Computed values

harmonic transition-state theory on rev-vdW-DF2 predicts that the reaction Ir(EtCp)(chd)* + O* → Ir(cyclo[CH2CHCHCHCHCH])(EtCp)* + OH* on Ir(100) (chd: 1,3-cyclohexadiene) (remark: this method missed its lab check on barriers; an adsorbate's ring lies on the surface, and has nearly left its metal; a lower path, on which other bonds change too, may exist) has a base-10 logarithm of the per-site reverse rate constant in s⁻¹ at 300 °C and unit coverages of -31.3.

RPBE//rev-vdW-DF2 predicts that the reaction CHNH* → HCN* + H* on Al/Ru-terminated RuAl(110) (remark: not checked against measurements) has an energy change of the surface reaction, each species adsorbed on its own of -0.24 eV.

HSE06 gives the fluorine-gallium pair (F_O–Ga_Zr) in monoclinic ZrO2 [P2_1/c, #14] (charge -1, spin 1/2, on the O site with 3 Zr at a mean 2.09 Å, about C1 symmetry, nucleus: O with 2 Zr at 2.03 to 2.06 Å and 1 Ga at 2.07 Å, 2.07 Å from the atom with the most spin) (remark: this charge is never the stable one) an isotropic ¹⁷O hyperfine constant A_iso of -38.2 MHz, a ¹⁷O dipolar hyperfine coupling T (A∥ = a_iso + 2T) of -5.67 MHz, a ¹⁷O quadrupole coupling constant of -1.17 MHz, a η of 0.68, a Voronoi spin population of the atom of 0.042 electrons and a s-projected spin magnetization within the atom's PAW sphere of 0.004 electrons.

r²SCAN gives one added atom of sodium in cubic Ru1 Si1 [Pm-3m, #221] (having taken the site of one Si, which it pushed off) a Na magnetic moment of 0 μB, an Ω_rel of 26.9 Å³, a minimum Na-Ru distance of 2.64 Å and a minimum Na-Si distance of 2.72 Å.

PBE0-D3(BJ) on r²SCAN+rVV10 geometries gives the reaction Si-O + H2S → Si-SH + H-O of one molecule with one Si-O bond in amorphous Si2N2O network (at one 1.63 Å bond picked for a low transition state, with the attacked Si bonded to 3 O and 1 N, and the leaving O to 2 Si at an angle of 122° to the bond) (remark: a learned potential made the glass; the attacked bond doesn't fully break) a theoretical transition-state band gap at Γ of 5.96 eV and a theoretical zone-center band gap of the reacted supercell of 5.83 eV.

r²SCAN gives the beryllium-carbon pair (Be_B–C_B) in c-BN (charge 0, atom: N with 1 C at 1.46 Å, 2 B at 1.56 to 1.57 Å and 1 Be at 1.68 Å, 1.5 Å from the defect) a ground-state q_Bader(N) of -1.80 e and a change in N Bader charge relative to the perfect crystal of 0.39 e.

rev-vdW-DF2 predicts that an ordered monolayer of the sulfonic acid C6H6O3S (R-SO3H → RSO3* + H*, R = phenyl, H* on a surface anion) on bare (100)-oriented MgO surface (4.55 molecules per nm², 2 per cell) (remark: this kind of calculation missed its lab check; such changes were mostly too negative) has a work function change upon coating (vacuum level shift, no band bending) of 0.12 eV.

r²SCAN+rVV10 predicts that an α-In2Se3-type monolayer of Ga2Se2Te (Se-Ga-Se-Ga-Te from the bottom) (the polar form is the one with its fourfold metal below, in a form with sixfold metals and the middle anion centred (AbCaB), on its own relaxed lattice) (remark: not checked against measurements; the gap closes away from the polar form, so it's sensitive to the k-mesh) has an energy relative to the polar form of 420.69 meV per 5-atom cell.

detailed balance with unit sticking on rev-vdW-DF2 predicts that Al(Me-amd)(CH3)2 on IrAl(110) terminated by both Al and Ir (Me-amd: N,N'-dimethylacetamidinate) (remark: this method missed its lab check on binding energies) has a desorption rate constant at 200 °C, log10(k/s⁻¹) of 1.0.

optB88-vdW//rev-vdW-DF2 gives NH2 adsorbed on Mo(110) precovered with 1.1 PhMe per nm² (1.75 nm² cell) (remark: the same calculation in rev-vdW-DF2 missed its lab check on clean surfaces) a ΔEf [NH3(g)/H2(g) reference] of -1.19 eV.

HSE06 ΔSCF gives a Zr atom (bonded to 6 O at 2.05 to 2.60 Å; 2.1 Å from the defect's centre; 1.6 Å into the amorphous ZrO2 from the interface) at an O vacancy (charge 0; 1.8 Å into the amorphous ZrO2 from the interface) in a stack of a-ZrO2/a-Al2O3 stack (remark: atoms' shifts narrowly missed their lab check; one small model of the interface) a Zr 3d CLS vs. the same atom with the defect absent of -1.59 eV.

r²SCAN on HSE06 geometries gives the beryllium-zinc pair (Be_Ga–Zn_Ga) in hexagonal GaN (charge -1, spin 1/2, about C1 symmetry, nucleus: N with 1 Be at 1.83 Å and 3 Ga at 1.94 to 1.95 Å, 2.82 Å from the atom with the most spin) a CQ(¹⁴N) of -0.63 MHz and a Voronoi spin population of the atom of 0.084 electrons.